Calculated properties

- a-SiO2 with 4.1 surface OH sites per nm², band of the Si-O stretch of O bonded to Hf and Si (one mode per cell) at the reacting site after the step O-H* + O-Hf(OMe)3* → (O)2Hf(OMe)2* + MeOH (earlier: Hf(OMe)4 monomer binds at O-H and loses OMe as MeOH), cell area 1.5 nm²: GGA-PBEsol (remark: such values missed their lab check in r2SCAN+rVV10; one small patch, and a learned potential made the glass; the product may have lower forms) harmonic vibrational frequency 1009 1/cm